PBEsol gives CuAgBiO3 (Pc) (remark: doubtful: the cell and its end members may not have kept one structure) an alloy formation enthalpy from the Pc parent compounds Ag2BiO3 and Cu2BiO3 of 21.38 meV per atom.
AM05 gives Cu3AgBi2O6 (P21/c) (remark: doubtful: it includes the strain energy of another functional's geometry) an alloy formation enthalpy from the Pc parent compounds Ag2BiO3 and Cu2BiO3 of -19.50 meV per atom.